Within TASK on r2SCAN geometries, R3m InGaZnO4 with Hf substituted for 6.25% of the Zn atoms (7.7×10²⁰ cm⁻³) (crystalline, Ga and Zn in distinct layers, ordered neutral dopants, lattice constants fixed at pristine r2SCAN values, SOC neglected) (remark: the same calculation in HSE06 missed its lab check) is found to have a calculated change in the band gap on doping (between the host-like band edges) of -0.010 eV.
Within TASK on r2SCAN geometries, 3C-SiC:B (F-43m, [B] = 3.0×10²¹ cm⁻³, 6.25% of Si sites) (periodic dopants in the neutral charge state, lattice vectors of the r2SCAN-relaxed undoped host, spin-orbit effects omitted) (remark: the same calculation in HSE06 missed its lab check) is found to have a calculated change in the band gap on doping (between the host-like band edges) of -0.009 eV.
Within LAK on r2SCAN geometries, Al-doped β-Ga2O3 (C2/m, 2.5% of Ga sites substituted, 9.5×10²⁰ cm⁻³) (ordered array of neutral impurities, 6 nearest-neighbor O, pure host's r2SCAN lattice, local symmetry C_s, spin-orbit coupling neglected) (remark: the same calculation in HSE06 missed its lab check; another form is close in energy, and other methods may prefer it) is found to have a calculated change in the band gap on doping (between the host-like band edges) of 0.012 eV.
Within DFT (r2SCAN), Ti-doped β-Ga2O3 (C2/m, 2.5% of Ga sites substituted, 9.5×10²⁰ cm⁻³) (periodic supercell, dopant charge state q = 0, site next to 6 O, undoped r2SCAN cell parameters, SOC not included) (remark: the same calculation in HSE06 missed its lab check; dopant states pin the Fermi level, so the carrier count is an estimate) is found to have a calculated change in the band gap on doping (between the host-like band edges) of 0.087 eV.
Ge (Fd-3m) with As on 3.12% of the Ge sites (1.4×10²¹ cm⁻³) (periodic array of neutral dopants, at the undoped r2SCAN lattice, no spin-orbit coupling, conduction band edge taken at L) was studied in HSE06 on r2SCAN geometries (remark: this method missed its lab check; the band edge that is followed isn't the host's outermost in this method), where its calculated change in the band gap on doping (between the host-like band edges) equals -0.043 eV.
Within TASK on r2SCAN geometries, C2/m β-Ga2O3 with 5.56% Cl-for-O substitution (3.2×10²¹ dopants per cm³) (periodic array of neutral dopants, site beside 3 Ga (1 of them tetrahedral), at the undoped r2SCAN lattice, no spin-orbit coupling) (remark: the same calculation in HSE06 missed its lab check) is found to have a calculated change in the band gap on doping (between the host-like band edges) of -0.118 eV.
the F-43m SiGe host with bismuth incorporated at 1.56% of the germanium lattice positions (3.7×10²⁰ cm⁻³) (ordered alloy, neutral dopants in a periodic supercell, undoped r2SCAN lattice parameters, without SOC) was studied in HSE06 on r2SCAN geometries (remark: this method missed its lab check), where its calculated change in the band gap on doping (between the host-like band edges) equals -0.042 eV.
Within TASK on r2SCAN geometries, crystalline InGaZnO4 (R3m) at a substitutional Zr doping level of 1.4×10²¹/cm³ (Zn-site fraction 11.1%) (crystalline, Ga and Zn in distinct layers, ordered neutral dopants, lattice constants fixed at pristine r2SCAN values, SOC neglected) (remark: the same calculation in HSE06 missed its lab check) is found to have a calculated change in the band gap on doping (between the host-like band edges) of 0.092 eV.
Within LAK on r2SCAN geometries, Si3Ge (P-4m2) with 12.5% of the Ge atoms replaced by P (1.5×10²¹ cm⁻³) (ordered alloy, neutral dopants in a periodic supercell, undoped r2SCAN lattice parameters, without SOC) (remark: the same calculation in HSE06 missed its lab check) is found to have a calculated change in the band gap on doping (between the host-like band edges) of -0.024 eV.
Within TASK on r2SCAN geometries, As-doped Si (Fd-3m, 3.12 at.% substitutional As, 1.5×10²¹ cm⁻³) (periodic dopants in the neutral charge state, lattice vectors of the r2SCAN-relaxed undoped host, spin-orbit effects omitted) (remark: the same calculation in HSE06 missed its lab check) is found to have a calculated change in the band gap on doping (between the host-like band edges) of -0.031 eV.
Ta-doped β-Ga2O3 (C2/m, 2.5% of Ga sites substituted, 9.5×10²⁰ cm⁻³) (periodic supercell, dopant charge state q = 0, site next to 6 O, undoped r2SCAN cell parameters, SOC not included) was studied in DFT (r2SCAN) (remark: the same calculation in HSE06 missed its lab check), where its calculated change in the band gap on doping (between the host-like band edges) equals 0.050 eV.
Ge (Fd-3m) with Pb on 3.12% of the Ge sites (1.4×10²¹ cm⁻³) (periodic array of neutral dopants, at the undoped r2SCAN lattice, no spin-orbit coupling, conduction band edge taken at L) was studied in LAK on r2SCAN geometries (remark: the same calculation in HSE06 missed its lab check), where its calculated change in the band gap on doping (between the host-like band edges) equals -0.093 eV.
InP (F-43m) with Cd on 3.12% of the In sites (6.1×10²⁰ cm⁻³) (periodic array of neutral dopants, at the undoped r2SCAN+rVV10 lattice, no spin-orbit coupling) was studied in TASK on r2SCAN geometries (remark: the same calculation in HSE06 missed its lab check), where its calculated change in the band gap on doping (between the host-like band edges) equals -0.025 eV.
3C-SiC:B (F-43m, [B] = 1.8×10²¹ cm⁻³, 3.7% of Si sites) (periodic dopants in the neutral charge state, lattice vectors of the r2SCAN-relaxed undoped host, spin-orbit effects omitted) was studied in HSE06 on r2SCAN geometries (remark: this method missed its lab check), where its calculated change in the band gap on doping (between the host-like band edges) equals -0.092 eV.
Within HSE06 on r2SCAN geometries, the F-43m InAs host with bismuth incorporated at 3.12% of the arsenic lattice positions (5.6×10²⁰ cm⁻³) (neutral dopants in a periodic supercell, lattice constants fixed at the undoped r2SCAN+rVV10 values, without SOC) (remark: this method missed its lab check) is found to have a calculated change in the band gap on doping (between the host-like band edges) of -0.046 eV.
Within TASK on r2SCAN geometries, C2/m β-Ga2O3 with 5.56% F-for-O substitution (3.2×10²¹ dopants per cm³) (neutral impurity under periodic boundary conditions, site surrounded by 3 Ga (1 being tetrahedral), site-symmetry group m (C_s), cell held at the undoped r2SCAN lattice, without spin-orbit coupling) (remark: the same calculation in HSE06 missed its lab check; another form is close in energy, and other methods may prefer it) is found to have a calculated change in the band gap on doping (between the host-like band edges) of -0.213 eV.